DFT results

Compound  Space group  Case  Method  Remark  Result  experimental value
Mg2LaZn2Sn2  -  (11-20) film, about 9 Å thick (on the ordered crystal's own axes), with Li for the outermost Mg  HSE06  -  DOS within ~0.2 eV of E$_F$ 0.221 states/eV per atom  -
Mg4Rh2Ag3  P-3m1  -  optB86b-vdW  -  DOS within ~0.2 eV of E$_F$ 0.320 states/eV per atom  -
ScHf$_5$C$_6$(010) surface  C2/m, No. 12  film 9.8 angstroms in thickness  HSE06  -  DOS within ~0.2 eV of E$_F$ 0.282 states/eV per atom  -
PdS  P6$_3$/mmc, No. 194  -  LDA  -  DOS within ~0.2 eV of E$_F$ 0.500 states/eV per atom; Fermi velocity averaged over the Fermi surface 3.611 10⁵ m/s  -
LaAuInGa2  Imm2  (100) surface, 8.7 Å film  r2SCAN+D3(BJ)  -  DOS within ~0.2 eV of E$_F$ 0.593 states/eV per atom  -
MgYNi$_2$Si$_2$(10$\bar{1}$0) surface  P$\bar{3}$m1, No. 164  film 10.5 angstroms in thickness  PBEsol  -  DOS within ~0.2 eV of E$_F$ 0.657 states/eV per atom  -
AuSn2Sb  R-3m  (11-20) surface, 4.2 Å film  HISS  -  DOS within ~0.2 eV of E$_F$ 0.379 states/eV per atom  -
TiPd$_4$Al$_3$(11$\bar{2}$0) surface  R$\bar{3}$m, No. 166  film 10.9 angstroms in thickness  WC  -  DOS within ~0.2 eV of E$_F$ 0.606 states/eV per atom  -
Ti5TaN6  C2/m  (010) surface, 9.0 Å film  PBEsol  -  DOS within ~0.2 eV of E$_F$ 0.408 states/eV per atom  -
MnBiO4  -  (110) film, about 8 Å thick (on the ordered crystal's own axes), with Se for the outermost O  PBEsol  -  DOS within ~0.2 eV of E$_F$ 0.348 states/eV per atom; spin polarisation in the vicinity of the Fermi level 93.89 %; maximum spin magnetic moment on a single atom 2.811 μ_B  -
Rb$_2$CrCl$_4$  I4/mmm, No. 139  -  PBEsol+U  -  DOS within ~0.2 eV of E$_F$ 0.064 states/eV per atom; spin polarisation in the vicinity of the Fermi level 100 %; maximum spin magnetic moment on a single atom 3.849 μ_B  ordered moment = 3.8 μB (K2NiF4 type, for Cr, 4.3 K, neutron scattering)
FeGa$_2$Al$_6$  -  film, in (10$\bar{1}$0) orientation,, thickness ≈ 12 Å, indices referred to the ordered cell  r2SCAN  -  DOS within ~0.2 eV of E$_F$ 0.302 states/eV per atom; spin polarisation in the vicinity of the Fermi level 4.39 %; maximum spin magnetic moment on a single atom 1.294 μ_B  -
Ta2WCu  P4/mmm  (110) surface, 9.2 Å film  r2SCAN+SOC  -  DOS within ~0.2 eV of E$_F$ 0.788 states/eV per atom  -
CaAu$_3$Zn$_3$  -  film, in (0001) orientation,, thickness ≈ 10 Å, indices referred to the ordered cell  HSE06  -  DOS within ~0.2 eV of E$_F$ 0.274 states/eV per atom  -
Mg$_2$Y$_3$Sc  -  film, in (101) orientation,, approximately 14 Å in thickness, {301}-oriented in the parent tetragonal frame, lithium in place of the outermost magnesium  HSE06  -  DOS within ~0.2 eV of E$_F$ 0.869 states/eV per atom  -
ZrNb$_3$Al$_2$C$_2$(11$\bar{2}$0) surface  P3m1, No. 156  film 6.3 angstroms in thickness  optB88-vdW  -  DOS within ~0.2 eV of E$_F$ 0.722 states/eV per atom  -
LaNiGe  P4/nmm  (100) surface, 10.5 Å film  mBEEF  -  DOS within ~0.2 eV of E$_F$ 0.804 states/eV per atom  -
CaAu$_2$In  P6$_3$/mmc, No. 194  -  PBEsol  -  DOS within ~0.2 eV of E$_F$ 0.385 states/eV per atom; Voigt–Reuss–Hill shear modulus 31.83 GPa; isotropic Young's modulus in the Voigt–Reuss–Hill (VRH) scheme 84.51 GPa; stiffness matrix element C11 129.7 GPa; stiffness matrix element C12 77.13 GPa; stiffness matrix element C13 49.02 GPa  -
ordered HfAs$_{0.5}$P$_{0.5}$  R$\bar{3}$m, No. 166  -  LDA  -  DOS within ~0.2 eV of E$_F$ 0.396 states/eV per atom; Fermi velocity averaged over the Fermi surface 5.713 10⁵ m/s  -
FeCoNi$_4$(110) surface  Pmm2, No. 25  film 8.0 angstroms in thickness  r2SCAN+rVV10  -  DOS within ~0.2 eV of E$_F$ 0.866 states/eV per atom; spin polarisation in the vicinity of the Fermi level -65.51 %; maximum spin magnetic moment on a single atom 3.203 μ_B  -
Pt$_2$PdGe$_4$(11$\bar{2}$0) surface  R$\bar{3}$m, No. 166  film 7.9 angstroms in thickness  r2SCAN+SOC  -  DOS within ~0.2 eV of E$_F$ 0.387 states/eV per atom  -
SrPdIn  P-62m  (10-10) surface, 19.6 Å film  r2SCAN  doubtful  DOS within ~0.2 eV of E$_F$ 0.529 states/eV per atom  -
tetragonal YSi$_2$(110) surface  -  film 8.3 angstroms in thickness  HSE06  -  DOS within ~0.2 eV of E$_F$ 0.363 states/eV per atom  -
iron cobalt telluride (FeCoTe₄)  P2/m  2D sheet, layer count 2  HSE06  -  DOS within ~0.2 eV of E$_F$ 0.250 states/eV per atom; spin polarisation in the vicinity of the Fermi level 5.79 %; maximum spin magnetic moment on a single atom 2.807 μ_B  -